Q: What does HSE06 ΔSCF on r2SCAN+rVV10 geometries give for a surface Al atom (bonded to 5 O, and to N of the adsorbate; 1.8 Å below the adsorbate-free surface's top heavy atom) beside intact adsorbed NMe3 on a-Al2O3 with OH coverage of 7.2 nm⁻² (surface coverage 0.90 nm⁻²) (remark: one small patch, and a learned potential made the glass; the surface is metastable, as it has a lower form)?
A: The XPS chemical shift of Al 2p3/2 from the substrate component is 0.61 eV.